Task: estimate the transition-state theory on r²SCAN+rVV10 result for an isolated Pd adatom on Ir(111) (remark: this method missed its lab check on barriers).
Answer: adatom hop rate per path along the easy diffusion direction at 25 °C 9.4e+08 s⁻¹, adatom hop rate per path along the easy diffusion direction at 100 °C 4.3e+09 s⁻¹, adatom hop rate per path along the easy diffusion direction at 250 °C 2.5e+10 s⁻¹ and adatom hop rate per path along the easy diffusion direction at 400 °C 6.5e+10 s⁻¹

Q: What does transition-state theory on HSE06//r²SCAN+rVV10 with r²SCAN+rVV10's prefactor give for an individual chromium atom on otherwise adsorbate-free silicon (100) with rows of buckled dimers forming a p(2×2) structure (remark: the same calculation in r2SCAN+rVV10 missed its lab check on barriers; the adatom is metastable, as it's lower once it enters or rearranges the surface; probably depends on the cell's size)?
A: The adatom hop rate per path along the easy diffusion direction at 25 °C is 200000 s⁻¹, the adatom hop rate per path along the easy diffusion direction at 100 °C is 5.6e+06 s⁻¹, the adatom hop rate per path along the easy diffusion direction at 250 °C is 2.5e+08 s⁻¹ and the adatom hop rate per path along the easy diffusion direction at 400 °C is 2e+09 s⁻¹.

Task: estimate the transition-state theory on r²SCAN+rVV10 result for an individual Au atom on an uncovered InAs(110) substrate (remark: this method missed its lab check on barriers; the adatom is metastable, as it's lower once it enters or rearranges the surface; the program warned about an electronic state; only a scale, as the barrier is under 3 kT).
Answer: adatom hop rate per path along the easy diffusion direction at 250 °C 7.2e+10 s⁻¹ and adatom hop rate per path along the easy diffusion direction at 400 °C 1.3e+11 s⁻¹

Q: What does transition-state theory on r²SCAN+rVV10 give for an isolated Zr adatom on Cu(110) (remark: this method missed its lab check on barriers; the adatom is metastable, as it's lower once it enters or rearranges the surface; only a scale, as the barrier is under 3 kT)?
A: The adatom hop rate per path along the easy diffusion direction at 25 °C is 1.3e+11 s⁻¹, the adatom hop rate per path along the easy diffusion direction at 100 °C is 2.2e+11 s⁻¹, the adatom hop rate per path along the easy diffusion direction at 250 °C is 3.9e+11 s⁻¹ and the adatom hop rate per path along the easy diffusion direction at 400 °C is 5.5e+11 s⁻¹.

Task: estimate the transition-state theory on r²SCAN+rVV10 result for a single Ir adatom on graphene under 1.5% of biaxial tension (remark: this method missed its lab check on barriers; only a scale, as the barrier is under 3 kT).
Answer: adatom hop rate per path along the easy diffusion direction at 25 °C 7.2e+10 s⁻¹, adatom hop rate per path along the easy diffusion direction at 100 °C 1.3e+11 s⁻¹, adatom hop rate per path along the easy diffusion direction at 250 °C 2.4e+11 s⁻¹ and adatom hop rate per path along the easy diffusion direction at 400 °C 3.4e+11 s⁻¹

Task: estimate the transition-state theory on r²SCAN+rVV10 with RPBE's prefactor result for a single Al adatom on Co(0001) under 3% of biaxial tension (remark: not checked against measurements; only a scale, as the barrier is under 3 kT).
Answer: adatom hop rate per path along the easy diffusion direction at 400 °C 1.5e+11 s⁻¹

Q: What does transition-state theory on r²SCAN+rVV10 give for an isolated Ga adatom on Mo(110) (remark: this method missed its lab check on barriers)?
A: The adatom hop rate per path along the easy diffusion direction at 25 °C is 28000 s⁻¹, the adatom hop rate per path along the easy diffusion direction at 100 °C is 1.1e+06 s⁻¹, the adatom hop rate per path along the easy diffusion direction at 250 °C is 7.6e+07 s⁻¹ and the adatom hop rate per path along the easy diffusion direction at 400 °C is 7.8e+08 s⁻¹.

Q: What does transition-state theory on PBEsol with r²SCAN+rVV10's prefactor give for an isolated S adatom on a 1T-HfS₂ monolayer (remark: the same calculation in r2SCAN+rVV10 missed its lab check on barriers)?
A: The adatom hop rate per path along the easy diffusion direction at 25 °C is 14000 s⁻¹, the adatom hop rate per path along the easy diffusion direction at 100 °C is 840000 s⁻¹, the adatom hop rate per path along the easy diffusion direction at 250 °C is 9.2e+07 s⁻¹ and the adatom hop rate per path along the easy diffusion direction at 400 °C is 1.3e+09 s⁻¹.

Q: What does transition-state theory on PBEsol with r²SCAN+rVV10's prefactor give for an isolated V adatom on a 1T-ZrS₂ monolayer (remark: the same calculation in r2SCAN+rVV10 missed its lab check on barriers)?
A: The adatom hop rate per path along the easy diffusion direction at 25 °C is 1.6e-07 s⁻¹, the adatom hop rate per path along the easy diffusion direction at 100 °C is 0.0014 s⁻¹, the adatom hop rate per path along the easy diffusion direction at 250 °C is 41 s⁻¹ and the adatom hop rate per path along the easy diffusion direction at 400 °C is 12000 s⁻¹.

Q: What does transition-state theory on r²SCAN+rVV10 give for isolated Mo_ad on Au(111) (biaxial tension, ε = 3%) (remark: not checked against measurements; the adatom is metastable, as it's lower once it enters or rearranges the surface; functionals disagree on its spin; only a scale, as the barrier is under 3 kT)?
A: The adatom hop rate per path along the easy diffusion direction at 100 °C is 1.9e+11 s⁻¹, the adatom hop rate per path along the easy diffusion direction at 250 °C is 4e+11 s⁻¹ and the adatom hop rate per path along the easy diffusion direction at 400 °C is 5.9e+11 s⁻¹.

Q: What does transition-state theory on PBEsol with r²SCAN+rVV10's prefactor give for one Ti adatom on the Ta(110) surface biaxially compressed by 1.5% (remark: not checked against measurements; functionals disagree on its spin)?
A: The adatom hop rate per path along the easy diffusion direction at 25 °C is 1e+08 s⁻¹, the adatom hop rate per path along the easy diffusion direction at 100 °C is 7.6e+08 s⁻¹, the adatom hop rate per path along the easy diffusion direction at 250 °C is 7.2e+09 s⁻¹ and the adatom hop rate per path along the easy diffusion direction at 400 °C is 2.5e+10 s⁻¹.

Task: estimate the transition-state theory on rev-vdW-DF2 with r²SCAN+rVV10's prefactor result for a single Ta adatom on monolayer h-BN (remark: the same calculation in r2SCAN+rVV10 missed its lab check on barriers; a closer site of lower spin may have been missed; functionals disagree on its spin; only a scale, as the barrier is under 3 kT).
Answer: adatom hop rate per path along the easy diffusion direction at 100 °C 3.3e+10 s⁻¹, adatom hop rate per path along the easy diffusion direction at 250 °C 7.2e+10 s⁻¹ and adatom hop rate per path along the easy diffusion direction at 400 °C 1.1e+11 s⁻¹